Sc2Zn3Al [P63/mmc], neutral Al-on-Sc antisite, vs. pure elements, 36 atoms/cell; PBEsol; energy of formation 0.98 eV
Au2CuSnTe4 [I-42m], neutral interstitial H atom, vs. pure elements, 32 atoms/cell; WC (remark: doubtful: it includes the strain energy of another functional's geometry); energy of formation 0.29 eV
Mo2Rh5Co [Amm2], neutral O interstitial, 32-atom cell, from the pure elements; optPBE-vdW (remark: doubtful: it includes the strain energy of another functional's geometry); energy of formation 0.49 eV
In4Ga3AlSe8 [P-42m], neutral Se vacancy (next to 1 Al and 1 Ga), 32-atom cell, from the pure elements; LDA (remark: doubtful: it includes the strain energy of another functional's geometry); energy of formation 2.47 eV